Simulation summary

When Ba2RuNbO6 [Fm-3m, no. 225] is calculated with OFR2, the magnetic moment per atom is 0.1 μB per atom.